Crystal; System; Method; Remark; Result
clean Mo(110) surface; "reaction [C8H17S]* + Mo(CO)6 → [C8H17S]Mo(CO)5* + CO at a full inhibitor layer of 1-octanethiol (bound by OctSH → C8H17S* + ½ H2; 5.9 per nm²), less one molecule per cell,, 1.54 nm² supercell"; r2SCAN+rVV10; "not checked against measurements; a structure isn't fully relaxed; from a constrained structure, not a true saddle; the reference layer relaxed to a lower form"; "saddle-point energy relative to the isolated reactants 2.56 eV; energy barrier with respect to the adsorbed state 3.00 eV"
fluorinated rutile SnO2(110), with 4.7 terminal F and 4.7 bridging F per nm²; band of the Sn-F stretch of F bonded to Sn (6 modes per cell), 1.3 nm² cell; r2SCAN+rVV10; such values missed their lab check in r2SCAN+rVV10; harmonic freq. (intensity-weighted avg.) 659 cm⁻¹